DFT results

Hg2Cd2SeS2Te [Pm] / PET-MAD-S 1.6 (machine-learned potential) / bulk modulus B_0 49 GPa
MoSnS4 [Cm] / r2SCAN+rVV10 (remark: without LO-TO splitting) / highest Γ-point phonon frequency 385 cm^-1
V3MgN [Pm-3m] / N12 / volume 12.4 A^3/atom
Sb4TeSe5 [Cm] / DFT (LDA) / arithmetic mean of the Voigt and Reuss shear moduli 27.78 GPa / E_VRH 68.84 GPa / Poisson's ratio (Voigt–Reuss–Hill average) 0.239 / isotropic aggregate V_P 3.589 km s⁻¹ / speed of sound (shear waves, polycrystal) 2.102 km s⁻¹